Computed values

Q: What does r²SCAN give for titanium hafnium nitride (Ti₅HfN₆) (space group P3̄m1)?
A: The atomic volume is 9.9 Å3/atom.

Task: estimate the HSE result for hafnium cadmium nitride (Hf₂CdN) (space group Cmcm).
Answer: formation energy per atom -0.95 eV atom⁻¹

Q: What does r²SCAN give for gallium aluminum nitride (GaAlN₂) (space group P4/nmm)?
A: The unit-cell edge length a is 2.921 angstrom, the c is 8.289 angstrom, the crystallographic density Dx is 5.858 g/cm^3, the mean nearest-neighbour distance is 2.026 angstrom, the shortest Al–neighbor distance in the first coordination shell is 1.994 angstrom and the longest center-to-vertex distance in the Al coordination polyhedron is 2.065 angstrom.

Task: estimate the DD-PBE0 result for barium scandium oxide (Ba₂Sc₂O₅) (space group P4/mmm).
Answer: calculated minimum direct band gap 3.619 eV

Task: estimate the LAK result for ZrAuIn (space group F-43m).
Answer: atomic volume 23.7 Å3/atom

Q: What does mBJ give for SnGe₄SiN₈ (space group R3m)?
A: The electron effective mass is 0.31 m_e.

Q: What does rVV10 give for hafnium sulfide (HfS₃) (space group P2₁/m) (+3% strain applied along the [010] axis)?
A: The atomic volume is 21.3 Å3/atom.

Task: estimate the PET-OMAD-S (machine-learned potential) result for Ca₃Cu₂ intermetallic (space group Immm).
Answer: formation energy per atom -0.05 eV atom⁻¹